According to r²SCAN, a (10-11)-oriented surface of Cu6Al (No. 166) (11.2 Å thick layer) has a work function of 4.43 eV.
At the HSE06 level, a slab model of the (010) surface of MgCdZn3Te5 (thickness: approx. 9 Å, indexing: ordered cell, substitution: S for outermost Te) shows a calculated smallest direct gap of 2.400 eV.